Computed values

| crystal | space group | theory | remark | result |
|---|---|---|---|---|
| tetragonal CuPt₂Zn | I-4m2 | PBEsol | - | ρ_0λ averaged over transport directions 9.685 10⁻¹⁶ Ω m²; basal-plane resistivity scaling figure of merit (ρ_0λ) 10.71 10⁻¹⁶ Ω m²; c-axis resistivity–mean free path product 8.134 10⁻¹⁶ Ω m²; ν_H 0.402; longitudinal sound velocity v_l (polycrystalline) 4.137 km/s; transverse elastic wave velocity in the polycrystal 1.676 km/s |
| Mg2TiGa | P4/mmm | PBEsol | - | ρ_0λ averaged over transport directions 15.71 10⁻¹⁶ Ω m²; basal-plane resistivity scaling figure of merit (ρ_0λ) 14.67 10⁻¹⁶ Ω m²; c-axis resistivity–mean free path product 18.28 10⁻¹⁶ Ω m²; ν_H 0.226; longitudinal sound velocity v_l (polycrystalline) 5.975 km/s; transverse elastic wave velocity in the polycrystal 3.555 km/s |
| MoCu2 | Fd-3m | r2SCAN | doubtful: two programs disagree under PBEsol | ρ_0λ averaged over transport directions 9.066 10⁻¹⁶ Ω m² |
| AgHfPd2 | P4/mmm | PBEsol | - | ρ_0λ averaged over transport directions 14.47 10⁻¹⁶ Ω m²; basal-plane resistivity scaling figure of merit (ρ_0λ) 12.52 10⁻¹⁶ Ω m²; c-axis resistivity–mean free path product 21.04 10⁻¹⁶ Ω m²; ν_H 0.348 |